Simulation summary

Calculations on the reaction Ir(hfac)(CO)2* → Ir(CF3C(O)CC(CF3)O)(CO)2* + H* on Ir(111) precovered with 15.5 Zn per nm² (1.61 nm² cell, hfac: hexafluoroacetylacetonate) with r²SCAN+rVV10//rev-vdW-DF2 (remark: the same calculation in rev-vdW-DF2 missed its lab check on clean surfaces' barriers) yield an activation barrier from the adsorbed reactant of 2.28 eV and an energy of the transition state relative to the gas-phase reactant of 0.58 eV. With r²SCAN with a full core hole, we obtain for an O atom (neighbours Ga at 1.80 Å (which has 6 O), Ga at 1.82 Å (4 O)) in a-In-Ga-O (cation ratio In:Ga = 1:5) (melt-quench model no. 5, without defects, 1 eV smearing, energy calibration from the experimental ZnO peak position) (remark: such values missed their lab check; a learned potential made the glass) an onset of the O K-edge absorption (where the cross-section reaches 0.25 Mb) of 531.91 eV, a centroid of the O K-edge absorption (over 528 to 548 eV) of 538.61 eV, a peak energy of the O K-edge absorption (1st of 3 peaks) of 533.8 eV, a peak energy of the O K-edge absorption (2nd of 3 peaks) of 537.8 eV and a peak energy of the O K-edge absorption (3rd of 3 peaks) of 541.6 eV. With CCSD(T)//ωB97X-D3(BJ), we obtain for the gas-phase dissociative ionization e⁻ + TeMe(OtBu) → Te(OtBu) + CH3⁺ + 2 e⁻ (remark: not checked against measurements) a thermochemical threshold energy at 0 K of 12.03 eV. With r²SCAN-D4//ωB97X-D3(BJ), we obtain for the gas-phase silylation Ru(acac)2(CO)2 + SiH2Cl2 → Ru(SiHCl2)(acac)(CO)2 + Hacac (Hacac: acetylacetone (enol), acac: acetylacetonate) (remark: not checked against measurements; part of the path wasn't followed, so the barrier may be higher) an activation enthalpy at 298 K (from separated reactants, singlet path) of 72.6 kJ/mol.